First-principles data

| Crystal | Symmetry | Case | Functional | Isotropic ¹⁴N hyperfine coupling a [MHz] | Axial ¹⁴N hyperfine coupling b (A∥ = a + 2b) [MHz] | Quadrupole coupling eQVzz/h of ¹⁴N [MHz] | Net spin on the atom (in its Voronoi cell) [electrons] |
|---|---|---|---|---|---|---|---|
| wurtzite GaN | P63mc | Zn on Ga's site next to a vacancy of Ga, charge -1, spin 3/2, about C1 symmetry, nucleus: N with 3 Ga at 1.93 Å, 3.6 Å from the atom with the most spin | PBEsol on HSE06 geometries | 7.75 | 9.73 | 2.47 | 0.653 |